{"formula": "erbium niobium carbide (ErNb3C4)", "sg": "R-3m", "xc": "PBEsol with the coupling to phonons", "Sommerfeld constant γ [mJ/(mol K²)]": 14.93}
{"formula": "YIr4Cd", "sg": "F-43m", "xc": "PBEsol with the coupling to phonons", "Sommerfeld constant γ [mJ/(mol K²)]": 50.33}